{"compound": "rock-salt lanthanum arsenide", "space_group": "Fm-3m", "system": "+3% biaxial strain in the (001) plane", "method": "PBE", "remark": "doubtful", "electronic DOS in a window of about ±0.2 eV centered on the Fermi energy [states/eV per atom]": 0.078}
{"compound": "Mg2CoZnO4", "space_group": "P4mm", "system": "on the lattice of Mg2CdZnO4", "method": "PBEsol", "electronic DOS in a window of about ±0.2 eV centered on the Fermi energy [states/eV per atom]": 0.605, "DOS spin polarization near E_F [%]": -98.58, "maximum site-projected spin moment [μB]": 2.597}
{"compound": "MoReSe4", "space_group": "P-6m2", "system": "at 1 GPa", "method": "PBE+D3(BJ)", "electronic DOS in a window of about ±0.2 eV centered on the Fermi energy [states/eV per atom]": 0.532}
{"compound": "FeAuB8", "space_group": "C2/m", "system": "on the lattice of FeCuB8", "method": "revPBE", "electronic DOS in a window of about ±0.2 eV centered on the Fermi energy [states/eV per atom]": 0.177}
{"compound": "C2GeSi", "space_group": "C2/m", "system": "at 1.5 GPa", "method": "PBE", "electronic DOS in a window of about ±0.2 eV centered on the Fermi energy [states/eV per atom]": 0.157}
{"compound": "Pt4Pd", "space_group": "C2/m", "method": "r²SCAN", "electronic DOS in a window of about ±0.2 eV centered on the Fermi energy [states/eV per atom]": 1.720}
{"compound": "Cu2SeBr2", "space_group": "Pmmm", "system": "at 2 GPa", "method": "PBEsol+D3(BJ)", "electronic DOS in a window of about ±0.2 eV centered on the Fermi energy [states/eV per atom]": 0.789}
{"compound": "W4HfCN4", "space_group": "R3m", "system": "on the lattice of Ti4HfCN4", "method": "r²SCAN", "electronic DOS in a window of about ±0.2 eV centered on the Fermi energy [states/eV per atom]": 0.500}
{"compound": "Ca2TiRuO6", "space_group": "I4/m", "system": "on the lattice of Sr2TiRuO6", "method": "PBE", "electronic DOS in a window of about ±0.2 eV centered on the Fermi energy [states/eV per atom]": 0.262, "DOS spin polarization near E_F [%]": -96.92}
{"compound": "TiMoTe4", "system": "sheet", "method": "r2SCAN+SOC", "electronic DOS in a window of about ±0.2 eV centered on the Fermi energy [states/eV per atom]": 0.615}
{"compound": "Ba2CuTeSe6", "space_group": "I4/m", "system": "at 0.5 GPa", "method": "PBEsol", "electronic DOS in a window of about ±0.2 eV centered on the Fermi energy [states/eV per atom]": 0.242}
{"compound": "YIn3N4", "space_group": "Pm-3m", "method": "WC", "remark": "doubtful", "electronic DOS in a window of about ±0.2 eV centered on the Fermi energy [states/eV per atom]": 0.033}
{"compound": "SiGe5C2", "space_group": "P3m1", "method": "optB88-vdW", "electronic DOS in a window of about ±0.2 eV centered on the Fermi energy [states/eV per atom]": 0.287}
{"compound": "BeNiO2", "space_group": "P3m1", "method": "PBEsol", "electronic DOS in a window of about ±0.2 eV centered on the Fermi energy [states/eV per atom]": 0.223, "mean Fermi velocity ⟨v_F⟩ [10⁵ m/s]": 1.162, "DOS spin polarization near E_F [%]": -84.04, "maximum site-projected spin moment [μB]": 1.506}
{"compound": "TiOCl (titanium(III) oxychloride)", "system": "two-dimensional structure, on the lattice of VOCl", "method": "optB86b-vdW", "electronic DOS in a window of about ±0.2 eV centered on the Fermi energy [states/eV per atom]": 0.469}
{"compound": "Ti2Nb2VN5", "space_group": "I4mm", "system": "+2% biaxial strain in the (100) plane", "method": "BLYP", "electronic DOS in a window of about ±0.2 eV centered on the Fermi energy [states/eV per atom]": 0.582, "average of the two in-plane principal stresses (tension taken as positive) [GPa]": 8.190}